DFT results

| formula | system | functional | Cl-B Mayer bond order (additional bond between the two reactants) | total Hirshfeld charge on the first reactant's atoms [e] | net spin population on the first reactant's atoms |
|---|---|---|---|---|---|
| product complex for the gas-phase ligand-exchange reaction ReCl5 + BH3 → ReHCl4 + BH2Cl | triplet spin state | ωB97X-D3(BJ) | 0.87 | 0.00 | 1.99 |